crystal & symmetry & system & method & result \\
\hline
cubic Ti-Ir-Cu compound TiIrCu$_{4}$ & F$\bar{4}$3m & under biaxial strain of -1.2% in the (001) plane & r²SCAN & density 11.14 g/cm^3; mean nearest-neighbour (NN) spacing 2.469 Å; d$_{min}$(Cu–first shell) 2.332 Å; maximum first-shell bond length around copper 2.364 Å; out-of-plane strain ε$_{⊥}$ for the (001) orientation 1.074 % \\
ScMn2B6 & Immm & spins alternating (010) planes & r²SCAN & density 4.644 g/cm^3; mean nearest-neighbour (NN) spacing 1.893 Å \\
trigonal MgCu$_{2}$Zn$_{3}$Si$_{2}$ (magnesium copper zinc silicide) & P3m1 & - & r²SCAN & density 5.525 g/cm^3; mean nearest-neighbour (NN) spacing 2.483 Å; unit-cell edge length a 3.994 Å; lattice parameter c 8.784 Å; average of the 11 shortest interatomic distances from the Cu site 2.672 Å \\
tetragonal Cd$_{3}$SeTe$_{2}$ & I4/mmm & - & GGA-PBEsol & density 7.263 g/cm^3; mean nearest-neighbour (NN) spacing 2.869 Å; unit-cell edge length a 4.153 Å; lattice parameter c 17.80 Å; average of the 6 shortest interatomic distances from the Cd site 2.948 Å \\
tetragonal Mg-Ag-Al compound Mg$_{3}$Ag$_{4}$Al & I4/mmm & - & r²SCAN & density 6.334 g/cm^3; mean nearest-neighbour (NN) spacing 2.805 Å; unit-cell edge length a 4.620 Å; lattice parameter c 13.05 Å; average of the 14 shortest interatomic distances from the Ag site 3.016 Å \\
tetragonal Ta-Cr-Mn compound Ta$_{4}$CrMn$_{3}$ & P4/mmm & - & GGA-PBEsol & density 13.96 g/cm^3; mean nearest-neighbour (NN) spacing 2.625 Å; unit-cell edge length a 3.033 Å; lattice parameter c 12.16 Å; average of the 8 shortest interatomic distances from the Ta site 2.629 Å \\
tetragonal Ti-Nb-W-Ru compound Ti$_{2}$Nb$_{2}$WRu$_{3}$ & P4/mmm & - & r²SCAN & density 10.30 g/cm^3; mean nearest-neighbour (NN) spacing 2.699 Å \\
BeHg2Zn2S5 & C2221 & - & r²SCAN & density 5.615 g/cm^3; mean nearest-neighbour (NN) spacing 2.305 Å; unit-cell edge length a 5.427 Å; b lattice parameter 28.18 Å; lattice parameter c 5.424 Å; average of the 4 shortest interatomic distances from the Be site 2.147 Å \\
triclinic InPd$_{4}$BiSb$_{2}$ (indium palladium bismuth antimonide) & P1 & - & r²SCAN & density 9.861 g/cm^3; mean nearest-neighbour (NN) spacing 2.721 Å; unit-cell edge length a 7.028 Å; b lattice parameter 7.037 Å; lattice parameter c 8.229 Å \\
La4AlSbSe2 & P2/m & - & GGA-PBEsol & density 5.980 g/cm^3; mean nearest-neighbour (NN) spacing 3.078 Å; unit-cell edge length a 7.632 Å; b lattice parameter 4.319 Å; lattice parameter c 7.668 Å; β angle of the conventional unit cell 108.7 ° \\
orthorhombic As$_{3}$PZn$_{2}$ & Cmc2$_{1}$ & - & r²SCAN & density 4.958 g/cm^3; mean nearest-neighbour (NN) spacing 2.345 Å; unit-cell edge length a 11.78 Å; b lattice parameter 6.795 Å; lattice parameter c 6.471 Å; mean radius of the first coordination shell around the arsenic site 2.332 Å \\
TlCuO & P21/m & - & r²SCAN & density 8.202 g/cm^3; mean nearest-neighbour (NN) spacing 2.027 Å; unit-cell edge length a 6.128 Å; lattice parameter c 6.240 Å; β angle of the conventional unit cell 110.3 °; mean radius of the first coordination shell around the thallium site 2.903 Å \\